DFT results

We ran r²SCAN on HSE06 geometries on a vacancy on the La sublattice next to La-site Hf (VLa–HfLa) in hexagonal La$_2$O$_3$ in P$\bar{3}$m1 (defect charge +1, electron spin 1/2, point symmetry ~C1) (remark: a lower, rearranged state exists) and found that its net spin on all the Hf atoms is 0.00 electrons, its net spin on all the La atoms is 0.00 electrons and its net spin on all the O atoms is 1.00 electrons.
We ran DD-PBE0 on HSE06 geometries on Hf-site Ta next to Hf-site Sc (TaHf–ScHf) in monoclinic HfO$_2$ (defect charge +1, electron spin 1/2, point symmetry ~C1) and found that its net spin on all the Hf atoms is -0.03 electrons, its net spin on all the O atoms is 1.04 electrons, its net spin on all the Sc atoms is -0.01 electrons and its net spin on all the Ta atoms is 0.00 electrons.